Simulation summary

amorphous HfO2 with 6.7 F per nm², surface Hf atom (bonded to 6 O, and to Cl of the adsorbate; 4.0 Å below the adsorbate-free surface's top heavy atom) beside intact adsorbed Cl2, coverage 0.84 per nm² | HSE06 ΔSCF on r2SCAN+rVV10 geometries (remark: its lab check passed, but had no case like this; one small patch, and a learned potential made the glass; the surface is metastable, as it has a lower form; less sure for a transition metal in a compound) | XPS chemical shift of Hf 4f7/2 from the substrate component: -0.01 eV